{"formula": "Co2Si (110) surface", "sg": "#62", "case": "4.4 Å thick", "xc": "HSE06", "electronic density of states near the Fermi level (within about 0.2 eV) [states/eV per atom]": 0.159, "DOS spin polarization near E_F [%]": 43.95, "largest on-site spin moment [μB]": 1.881}